[PBEsol] AuBe5-type Ni5Hf: DOS within ~0.2 eV of EF = 1.098 states/eV per atom
[SevenNet-0 (machine-learned potential)] La2AlNiO6 (P4/mmm), +1% biaxial strain in the (001) plane: ΔE vs. the undeformed cell = 2.077 meV per atom, ⟨σ∥⟩ (tension positive) = 2.874 GPa
[PET-MAD-S 1.6 (machine-learned potential)] ordered BaSi0.5Ge0.5F6 (No. 12): formation energy = -3.63 eV per atom
[PBEsol0] Li3CuB4C4 (P2/m), +3% uniaxial strain along [001]: theoretical VBM–CBM gap = 1.48 eV